First-principles data

Crystal  Space group  Case  Functional  Remark  Specific surface energy [J/m²]
Pd2Sn  Pnma  (010) surface, 6.5 Å film  BLYP  doubtful: it includes the strain energy of another functional's geometry  0.6
Heusler ScPd₂Al(1 1 0) surface  Fm-3m  film thickness 6.7 Å  r2SCAN+SOC  doubtful: it includes the strain energy of another functional's geometry  1.4
Fe₄Pt(1 1 0) surface  I4/m  film thickness 9.2 Å  HISS  doubtful: it includes the strain energy of another functional's geometry  1.8
TaRhCoZn(1 0 0) surface  I-4m2  film thickness 4.0 Å  DFT-PBEsol  -  2.4
KZnP(11-20) surface  P6₃/mmc  film thickness 8.1 Å  rVV10  -  0.6
AuInSn(1 1 0) surface  F-43m  film thickness 4.7 Å  DFT-PBEsol  -  0.7
CaAgBi(10-10) surface  P6₃mc  film thickness 16.7 Å  PET-OMAD-S (machine-learned potential)  -  0.8
Ti2Ni3Cu  P-3m1  (11-20) surface, 8.3 Å film  DFT-r2SCAN  -  2.0